Q: What does DFT-r2SCAN give for a free-standing 0.67 nm thick (110) film of W (Im-3m) (3 atomic layers, with 7 H atoms/nm² adsorbed in an ordered layer on the top face)?
A: The relaxed interlayer distance between layers 1 and 2 from the top is 2.196 angstrom and the relaxed interlayer distance between layers 2 and 3 from the top is 2.173 angstrom.